DFT results

HSE run on Si hopping along O-Si⁴⁺-O in amorphous SiO2, model E (around 32: Si-O-Si 120° and 133°) at +1.5% strain finished: reaction energy of the hop = 0.400 eV, migration energy = 2.02 eV
PET-MAD (a learned potential) run on B migration along Si²⁺–O–Si³⁺ at the Si(001)/SiO2 interface under +7.5% strain (model B, across site 19, Si–O–Si angle 148°) finished: reaction energy of the hop = 0.720 eV
HSE run on P migration along the Si⁰–Si²⁺–O path at the Si(001)/SiO2 interface (model A, entry 9, Si–Si distance 2.36 Å, Si–O–Si angle 138°) finished: reaction energy of the hop = -0.430 eV